Calculations on Zn substituting for Au in MnPd9Au2 (space group P4/mmm) (1 in 4) with PBEsol yield a density of states within about 0.4 eV of the Fermi energy of 1.020 states/eV per atom, a near-EF spin polarization of 3.75 % and a maximum site-projected spin moment of 3.925 μB.
Calculations on Y2S2Se (space group Immm) with HSEsol yield an average electron effective mass of 0.43 mₑ.